Simulation summary

Within r2SCAN ΔSCF on r2SCAN+rVV10 geometries, a surface N atom (bonded to H and Si, and to C of the adsorbate; accepting an H bond from N, donating an H bond to N; level with the adsorbate-free surface's top heavy atom) beside reacted CH2 (turned into CH3 (with H from the slab, on N)) on β-Si3N4(0001) with 6.0 NH2 and 6.0 NH per nm² (coverage 0.67 per nm²) (remark: its lab check passed, but had no case like this; other products may be lower) is found to have a binding energy E_b of the nitrogen 1s level with respect to the vacuum level of the surface without adsorbates (calibrated to one measured line) of 401.88 eV, a ΔBE(N 1s) vs. the substrate peak of 1.46 eV, an initial-state contribution to the N 1s core-level shift relative to the substrate peak of 0.72 eV and a final-state (screening) contribution to the N 1s binding energy shift from the substrate line of 0.74 eV.